compound, space group, method, energy of mixing from FrNaTe and FrLiTe in the P4/nmm structure [meV/atom]
tetragonal Fr2NaLiTe2, P-4m2, PET-MAD-S 1.6 (machine-learned potential), 16.59